Task: estimate the r²SCAN, intrinsic part, bands filled at 300 K result for NbPd₆In (No. 123) (remark: two meshes differ by 32).
Answer: SHC for spin along the spin-current direction (r2SCAN) 39 ħ/e S/cm

Task: estimate the r²SCAN, intrinsic part, bands filled at 300 K result for monoclinic barium bismuth oxide (No. 12).
Answer: SHC for spin along the spin-current direction (r2SCAN) 1 ħ/e S/cm and spin Hall conductivity (r2SCAN) -3 ħ/e S/cm